DFT results

When CdI2-type hafnium(IV) selenide (biaxially strained by -1.5% in the (0001) plane) is calculated with DFT-LDA (remark: without LO-TO splitting), the highest Γ-point phonon frequency is 227 1/cm.
When InGaAl2N4 in I-4, No. 82 (uniaxially strained by -1.2% along [100]) is calculated with r2SCAN+D3(BJ)-ATM (remark: without LO-TO splitting), the highest Γ-point phonon frequency is 729 1/cm.